crystal & space group & method & remark & highest Γ-point phonon frequency [cm-1] \\
\hline
AcAg2BSe3S & P1 & r2SCAN & without LO-TO splitting & 631 \\